Computed values

adsorbed CH3Cl on the Al/Cu-terminated (001) facet of the η2 phase of CuAl (lattice parameters a > c > b)
functional: rev-vdW-DF2
ZPE change on adsorption: 0.02 eV
net adsorbate charge (Bader partitioning of the electron density): -0.08 e
work function change upon adsorption at one adsorbate per 1.23 nm²: -0.61 eV
highest adsorbate normal-mode frequency (harmonic approximation): 3090 cm^-1

Si-terminated HfSi(210) slab with SiF3I adsorbed (bulk axes b < c < a)
functional: rev-vdW-DF2
ZPE change on adsorption: 0.01 eV
net adsorbate charge (Bader partitioning of the electron density): -0.08 e
work function change upon adsorption at one adsorbate per 1.07 nm²: -0.18 eV
highest adsorbate normal-mode frequency (harmonic approximation): 945 cm^-1

Al(N(CH3)2)2(acac) adsorbed on Al/Cu-terminated θ-CuAl2(101), acac: acetylacetonate
functional: rev-vdW-DF2
ZPE change on adsorption: 0.05 eV
net adsorbate charge (Bader partitioning of the electron density): -0.37 e
work function change upon adsorption at one adsorbate per 1.88 nm²: -1.28 eV
highest adsorbate normal-mode frequency (harmonic approximation): 3121 cm^-1

Si(CH3)3(N(C(CH3)(NCH3))(CH3)) adsorbed on Ni(111)
functional: rev-vdW-DF2
ZPE change on adsorption: 0.01 eV
net adsorbate charge (Bader partitioning of the electron density): -0.33 e
work function change upon adsorption at one adsorbate per 1.32 nm²: -1.32 eV
highest adsorbate normal-mode frequency (harmonic approximation): 3038 cm^-1

chd adsorbed on Mo/Si-terminated tetragonal MoSi2(110), chd: 1,3-cyclohexadiene
functional: rev-vdW-DF2
ZPE change on adsorption: 0 eV
net adsorbate charge (Bader partitioning of the electron density): -1.40 e
work function change upon adsorption at one adsorbate per 1.25 nm²: -0.47 eV
highest adsorbate normal-mode frequency (harmonic approximation): 3054 cm^-1

Al(N(CH3)2)2(EtCp) adsorbed on Al/Ru-terminated RuAl(110)
functional: rev-vdW-DF2
remark: an adsorbate's ring lies on the surface, and has nearly left its metal
ZPE change on adsorption: 0 eV
work function change upon adsorption at one adsorbate per 1.77 nm²: -0.99 eV
highest adsorbate normal-mode frequency (harmonic approximation): 3075 cm^-1

CH3CH2CH3 adsorbed on the Pt(111) surface
functional: rev-vdW-DF2
ZPE change on adsorption: -0.03 eV
net adsorbate charge (Bader partitioning of the electron density): 0.04 e
work function change upon adsorption at one adsorbate per 1.29 nm²: -0.36 eV
highest adsorbate normal-mode frequency (harmonic approximation): 3000 cm^-1

tmeda adsorbed on Al-terminated Ni2Al3(10-11), tmeda: tetramethylethylenediamine
functional: rev-vdW-DF2
ZPE change on adsorption: 0.08 eV
net adsorbate charge (Bader partitioning of the electron density): -0.33 e
work function change upon adsorption at one adsorbate per 1.21 nm²: -1.41 eV
highest adsorbate normal-mode frequency (harmonic approximation): 3033 cm^-1

HfBr4 adsorbed on Hf/N-terminated HfN(100)
functional: rev-vdW-DF2
ZPE change on adsorption: 0.02 eV
net adsorbate charge (Bader partitioning of the electron density): -0.90 e
work function change upon adsorption at one adsorbate per 1.03 nm²: 0.78 eV
highest adsorbate normal-mode frequency (harmonic approximation): 192 cm^-1

cyclopentadiene on the Rh(100) surface
functional: rev-vdW-DF2
ZPE change on adsorption: -0.02 eV
net adsorbate charge (Bader partitioning of the electron density): -0.12 e
work function change upon adsorption at one adsorbate per 1.16 nm²: -0.83 eV
highest adsorbate normal-mode frequency (harmonic approximation): 3090 cm^-1

cyclic adsorbate cyclo[CH2CH2CH2CH2CH2CH2CH2CH2] on an Ir(100) slab
functional: rev-vdW-DF2
ZPE change on adsorption: -0.1 eV
net adsorbate charge (Bader partitioning of the electron density): 0.12 e
work function change upon adsorption at one adsorbate per 1.19 nm²: -0.90 eV
highest adsorbate normal-mode frequency (harmonic approximation): 2964 cm^-1

CH3Cl(ads) on NiAl(100) with Al termination
functional: rev-vdW-DF2
ZPE change on adsorption: 0.02 eV
net adsorbate charge (Bader partitioning of the electron density): -0.14 e
work function change upon adsorption at one adsorbate per 1.0 nm²: -0.71 eV
highest adsorbate normal-mode frequency (harmonic approximation): 3087 cm^-1